Computed values

r2SCAN predicts that amorphous NbN with one added La atom (relaxed from the largest voids, mean over sites) (remark: this method missed its lab check; a learned potential made the glass; other atoms move most in some hops; an estimate, as the glass settled further at some sites; single hops understate the barrier to diffusion) has a transition-state solution energy for the easiest hop, relative to bulk lanthanum of 1.79 eV. PBEsol on r2SCAN geometries predicts that amorphous Ta36Si14N50 with one added Au atom (relaxed from the largest voids, mean over sites) (remark: the same calculation in r2SCAN missed its lab check; a learned potential made the glass; the glass settled further at some sites; other atoms move most in some hops; an estimate, as the glass settled further at some sites; single hops understate the barrier to diffusion) has a transition-state solution energy for the easiest hop, relative to bulk gold of 2.37 eV.